Computed values

RbHoO₂(0001) with a CaIr₂P₂(0001) overlayer / r2SCAN+rVV10 with HSE06 band edges (remark: 4f levels left out) / band offset VBM(CaIr₂P₂) − VBM(RbHoO₂) 0.53 eV / band offset CBM(CaIr₂P₂) − CBM(RbHoO₂) -3.86 eV
P4mm PbTiO3(100) on Fd-3m ZnAl2O4(100) / r2SCAN+rVV10 with HSE06 band edges / band offset VBM(PbTiO₃) − VBM(ZnAl₂O₄) 1.55 eV / band offset CBM(PbTiO₃) − CBM(ZnAl₂O₄) -1.63 eV
Nd₂S₃(100) with an InBr(111) overlayer / r2SCAN+rVV10 with HSE06 band edges (remark: 4f levels left out) / band offset VBM(InBr) − VBM(Nd₂S₃) 1.22 eV / band offset CBM(InBr) − CBM(Nd₂S₃) 1.09 eV
CsAu(110) with a SiO₂(110) (I4̄2d) overlayer / r2SCAN+rVV10 with HSE06 band edges / band offset VBM(SiO₂) − VBM(CsAu) -5.06 eV / band offset CBM(SiO₂) − CBM(CsAu) 1.70 eV
Hf₂N₂S(0001) with a Nd₂O₂Se(0001) overlayer / r2SCAN+rVV10 with HSE06 band edges (remark: 4f levels left out) / band offset VBM(Nd₂O₂Se) − VBM(Hf₂N₂S) -0.47 eV / band offset CBM(Nd₂O₂Se) − CBM(Hf₂N₂S) 0.77 eV
FeP₂(101) with a Cu₂HgGeS₄(001) overlayer / r2SCAN+rVV10 with HSE06 band edges / band offset VBM(Cu₂HgGeS₄) − VBM(FeP₂) 0.09 eV / band offset CBM(Cu₂HgGeS₄) − CBM(FeP₂) -0.44 eV
I-42d AgGaSe2(101) on I-42d CdSnP2(101) / r2SCAN+rVV10 with HSE06 band edges (remark: this method missed its lab check) / band offset VBM(AgGaSe₂) − VBM(CdSnP₂) -0.13 eV / band offset CBM(AgGaSe₂) − CBM(CdSnP₂) 0.06 eV
Ca₂ZnN₂(001) with a triclinic HfZrO₄(001) [baddeleyite (001)] overlayer / r2SCAN+rVV10 with HSE06 band edges / band offset VBM(HfZrO₄) − VBM(Ca₂ZnN₂) -2.76 eV / band offset CBM(HfZrO₄) − CBM(Ca₂ZnN₂) 1.01 eV
F-43m AlSb(111)B on I4/mcm BaTe2(100) / r2SCAN+rVV10 with HSE06 band edges / band offset VBM(AlSb) − VBM(BaTe₂) 0.22 eV / band offset CBM(AlSb) − CBM(BaTe₂) 0.69 eV
AgAlSe₂(110) with an AgGaSe₂(110) overlayer, fit 3 / r2SCAN+rVV10 with dielectric-dependent hybrid r2SCAN band edges (remark: this method missed its lab check) / band offset VBM(AgGaSe₂) − VBM(AgAlSe₂) 0.42 eV / band offset CBM(AgGaSe₂) − CBM(AgAlSe₂) -0.76 eV
R3m InSe(0001) on Pnma SrGd2O4(001) / r2SCAN+rVV10 with HSE06 band edges (remark: 4f levels left out) / band offset VBM(InSe) − VBM(SrGd₂O₄) 0.74 eV / band offset CBM(InSe) − CBM(SrGd₂O₄) -3.22 eV
AlInP₂(001) [zincblende (100)] with a MgGeP₂(001) overlayer, fit 2 / r2SCAN+rVV10 with dielectric-dependent hybrid r2SCAN band edges (remark: not checked against measurements) / band offset VBM(MgGeP₂) − VBM(AlInP₂) 0.01 eV / band offset CBM(MgGeP₂) − CBM(AlInP₂) -0.09 eV
orthorhombic BaTiO₃(100) with a MgTa₂O₆(100) overlayer / r2SCAN+rVV10 with HSE06 band edges / band offset VBM(MgTa₂O₆) − VBM(BaTiO₃) -0.29 eV / band offset CBM(MgTa₂O₆) − CBM(BaTiO₃) 0.64 eV
GaP(111)B with a PbI₂(0001) [4H polytype] overlayer / r2SCAN+rVV10 with HSE06 band edges / band offset VBM(PbI₂) − VBM(GaP) -2.11 eV
AgTaF₆(001) with a Lu₂O₃(100) overlayer / r2SCAN+rVV10 with HSE06 band edges / band offset VBM(Lu₂O₃) − VBM(AgTaF₆) 1.37 eV / band offset CBM(Lu₂O₃) − CBM(AgTaF₆) 1.89 eV
KI(110) with a Ca₂SiO₄(100) overlayer / r2SCAN+rVV10 with HSE06 band edges / band offset VBM(Ca₂SiO₄) − VBM(KI) -0.62 eV / band offset CBM(Ca₂SiO₄) − CBM(KI) 0.60 eV
HfS₂(0001) with a CdCN₂(112̄0) overlayer / r2SCAN+rVV10 with HSE06 band edges / band offset VBM(CdCN₂) − VBM(HfS₂) 1.11 eV / band offset CBM(CdCN₂) − CBM(HfS₂) 2.86 eV
GaP(110) with an orthorhombic BiVO₄(010) overlayer / r2SCAN+rVV10 with HSE06 band edges / band offset VBM(BiVO₄) − VBM(GaP) -2.65 eV / band offset CBM(BiVO₄) − CBM(GaP) -1.32 eV
MgTiO₃(0001) with a BaSi₂O₅(100) overlayer / r2SCAN+rVV10 with HSE06 band edges / band offset VBM(BaSi₂O₅) − VBM(MgTiO₃) -0.98 eV / band offset CBM(BaSi₂O₅) − CBM(MgTiO₃) 0.43 eV
GaAs(110) with a CdSnP₂(110) overlayer / r2SCAN+rVV10 with HSE06 band edges (remark: not checked against measurements) / band offset VBM(CdSnP₂) − VBM(GaAs) -0.35 eV / band offset CBM(CdSnP₂) − CBM(GaAs) -0.46 eV
MgAl₂Se₄(0001) with a ScAl₃N₄(010) [wurtzite (11-20)] overlayer / r2SCAN+rVV10 with HSE06 band edges / band offset VBM(ScAl₃N₄) − VBM(MgAl₂Se₄) -0.59 eV / band offset CBM(ScAl₃N₄) − CBM(MgAl₂Se₄) 2.50 eV
Ho₂O₃(100) with a TiO₂(112) (I4₁/amd) overlayer / r2SCAN+rVV10 with HSE06 band edges (remark: 4f levels left out) / band offset VBM(TiO₂) − VBM(Ho₂O₃) -0.53 eV / band offset CBM(TiO₂) − CBM(Ho₂O₃) -2.47 eV
ZnSnSb₂(110) with an AgInTe₂(110) overlayer / r2SCAN+rVV10 (remark: not checked against measurements) / band offset VBM(AgInTe₂) − VBM(ZnSnSb₂) -0.45 eV / band offset CBM(AgInTe₂) − CBM(ZnSnSb₂) -0.12 eV
hexagonal CdS(112̄0) with a CdTe(110) overlayer / r2SCAN+rVV10 with HSE06 band edges / band offset VBM(CdTe) − VBM(CdS) 1.10 eV / band offset CBM(CdTe) − CBM(CdS) 0.20 eV; vs expt.: the interface of CdTe with CdS: valence band offset = 0.94 eV (in size), conduction band offset = 0.03 eV (CdTe's edge is the higher, approximate, actual solar-cell interface)